[BLYP+D3(BJ)] Cd7S4TeSe2 (Cm) (remark: doubtful: it includes the strain energy of another functional's geometry): energy of mixing from Cd7S4Se3 and Cd7S4Te3 in the Imm2 structure = 0.874 meV/atom